crystal & case & theory & remark & log10 of the reaction probability per collision from the gas (300 °C, if the layer doesn't block it) \\
\hline
Ir(CH₂CHCH₂)(CO)₃* dissociation to Ir(CH₂CHCH₂)(CO)₂* + CO* on CO-precovered Ir(211) (7.7 CO nm⁻²) & supercell area of 1.82 nm² & harmonic transition-state theory on optB88-vdW//rev-vdW-DF2 & the same calculation in rev-vdW-DF2 missed its lab check on clean surfaces' barriers; may be too fast, as any rise to the separated fragments isn't counted & 0.0 \\